First-principles data

* ordered Sn₀.₅Si₀.₅O₂ (Cmmm, no. 65), biaxially strained by +1.5% in the (001) plane: PBE ε_s 14
* Al5P2As3 (I-4m2), +1% uniaxial strain along [100]: PBEsol ε_s 11